Simulation summary

Q: What does r2SCAN+rVV10 give for SrBiTaO4F2 (Pc)?
A: The crystallographic density Dx is 7.89 g cm⁻³, the energy relative to competing phases is 72 meV per atom and the cohesive energy per atom is 5.90 eV per atom.

Task: estimate the HSE06 result for Mg2Be6Te3Se5 (P1).
Answer: smallest principal hole effective mass (HSE06) 0.25 m_0, HSE06 hole effective mass along the heaviest direction 1.05 m_0, minimum same-k energy spacing between the topmost valence band and the next near the valence band maximum in HSE06 0.12 eV and assured hole density-of-states effective mass (HSE06) 0.52 m_0

Q: What does r2SCAN give for Na2LiSi2B6 (P-3m1)?
A: The formation energy is -0.14 eV per atom.

Q: What does r2SCAN give for Ac2Ir2O7 (Fd-3m) (remark: the magnetic order is undecided)?
A: The magnetic moment per atom is 0.00 μ_B/atom.

Q: What does PBEsol give for CaCu4Sn (F-43m) (face: (1 0 0))?
A: The weighted surface energy γ̄ (Wulff shape) is 1.33 J/m^2, the flatness of the equilibrium crystal habit is 1, the equilibrium crystal shape (ECS) elongation is 1, the sphericity of the Wulff shape is 0.98, the formation energy ΔEf for a 5 nm crystallite is -0.068 eV per atom and the A({100})/A_total from the Wulff construction is 8 %.

Task: estimate the r2SCAN result for the (01-15) surface of Ba2Cu2Te (R-3m).
Answer: surface energy 0.37 J/m^2

Q: What does PBEsol give for Zr6Pb3C4 (P-6m2)?
A: The magnetic moment per atom is 0.00 μ_B/atom.

Q: What does HSE06 give for ZnBe4O5 (Cmc21)?
A: The calculated smallest valence-to-conduction band separation at the same k-point is 6.70 eV.